First-principles data

[PBEsol+D3] ordered Ba0.25Sr0.75O2 in Immm (remark: doubtful: it includes the strain energy of another functional's geometry): formation energy referenced to the I4/mmm phases of BaO2 and SrO2 = 16.44 meV/atom